Computed values

When tetragonal zircon bismuth vanadate is calculated with DFT (r2SCAN), the calculated bandgap energy is 2.86 eV. We ran hybrid DFT (HSE06) on hexagonal NaHg₂O₂I (P6₂22, #180) and found that its calculated bandgap energy is 2.56 eV. We ran hybrid DFT (HSE06) on Na3Ca2Cl7 (Cmc21) and found that its calculated bandgap energy is 6.59 eV. When Li2CdGeS4 (Pmn21) is measured, the optical gap is 3.15 eV (powder, direct, diffuse reflectance). When wurtz-stannite Li₂CdGeS₄ is calculated with hybrid DFT (HSE06), the calculated bandgap energy is 3.47 eV. We ran hybrid DFT (HSE06) on orthorhombic CaB₄ (calcium tetraboride) (Pnma, #62) and found that its calculated bandgap energy is 0.26 eV. When SiSeS (P21/c) is calculated with HSE06+D3, the calculated bandgap energy is 3.54 eV. When SrIr2P2 (P3221) is calculated with hybrid DFT (HSE06), the calculated bandgap energy is 0.64 eV. In experiments on Al2SiO5 (Pnnm), the band gap is 9.2 eV (andalusite, 300 K, normal-incidence specular reflectance). When Al2SiO5 (Pnnm) is calculated with hybrid DFT (HSE06), the calculated bandgap energy is 6.86 eV.